Simulation summary

## ThNiSi (I41md, #109), (110) surface, 10.0 Å slab
MS-PBEl results
vacuum work function: 3.39 eV